| Compound | Space group | System | Method | Quadrupole coupling eQVzz/h of ⁶⁷Zn [MHz] | Field-gradient asymmetry η | Net spin on the atom (in its Voronoi cell) [electrons] | Net s spin on the atom (in its PAW sphere) [electrons] | Net p spin on the atom (in its PAW sphere) [electrons] | Net d spin on the atom (in its PAW sphere) [electrons] |
|---|---|---|---|---|---|---|---|---|---|
| wurtzite zinc oxide | #186 | Pd-for-Zn substitution (Pd_Zn), charge 0, spin 1, about Cs symmetry, nucleus: Zn with 4 O at 1.96 to 1.99 Å, 3.12 Å from the atom with the most spin, mean of 2 alike | hybrid DFT (HSE06) | -4.24 | 0.81 | 0.003 | -0.001 | -0.001 | 0.003 |